Calculated properties

crystal & space group & theory & remark & compression modulus [GPa] & observed \\
\hline
wurtzite AlAs & P63mc & PET-MAD-S 1.6 (machine-learned potential) & - & 69 & AlAs (F-43m): bulk modulus 75.3 GPa \\
AlBGa$_{2}$NP$_{3}$ & Pm & PBEsol & - & 116 & - \\
Mg2BiSb3O12 & Cmm2 & PBEsol & - & 162 & - \\
3C-gallium phosphide & - & PBEsol & - & 85 & bulk modulus 88 GPa (zincblende) \\
MnS$_{2}$Zn & P4/mmm & PET-OMat-S (machine-learned potential) & - & 70 & - \\
ZnCd3Te2Se2 & Fmm2 & PBE & - & 42 & - \\
TiMoW2Fe8 & P3m1 & PET-OMat-S (machine-learned potential) & - & 170 & - \\
Al$_{2}$As$_{2}$GaInSb$_{2}$ & Fmm2 & PBE & - & 52 & - \\
AsBiO$_{6}$Rb$_{2}$ & Fm$\bar{3}$m & PBEsol & doubtful & 75 & - \\
Al$_{4}$GaInN$_{6}$ & Cm & PET-MAD-S 1.6 (machine-learned potential) & - & 190 & - \\
AlGa$_{2}$InS$_{6}$ & R3 & PET-OMAD-S (machine-learned potential) & - & 88 & - \\
Sc2Ge2Se3S2 & P-3m1 & rVV10 & - & 44 & - \\